NiCp(NO) adsorbed on Al/Ni-terminated NiAl(110) precovered with 12.8 Al per nm², cell cross-section 0.94 nm^2 / rev-vdW-DF2 (remark: the surface itself rearranges) / shortest bond from adsorbate Ni to surface Al 2.40 Å / shortest bond from adsorbate C to surface Al 2.13 Å / shortest bond from adsorbate N to surface Al 1.96 Å / shortest bond from adsorbate O to surface Al 1.78 Å / longest C-C bond length within the adsorbate 1.47 Å / Ni-C bond length within the adsorbate 2.30 Å